Calculated properties

At the MACE-MPA-0 (machine-learned potential) level, CdIn₂SiO₆ (I4/m, No. 87) (remark: without LO-TO splitting) shows a highest phonon wavenumber at q = 0 (without LO–TO splitting) of 908 cm^-1.
At the GW (G0W0 from PBE) level, tetragonal lead titanium oxide shows a calculated Eg of 3.28 eV.